Simulation summary

DFT (PBE) gives a (110)-oriented surface of Fe-Cu compound FeCu (space group P4/mmm) (slab thickness = 3.5 Å) a calculated bandgap energy of 0.0 eV.